Simulation summary

MgBe2N2 in P-3m1, +0.5% uniaxial strain along [0001] by DFT-LDA → calculated energy gap 4.04 eV
trigonal C2HfSi in P3m1, +1.6% biaxial strain in the (0001) plane, other dimensions held by TASK → calculated energy gap 2.03 eV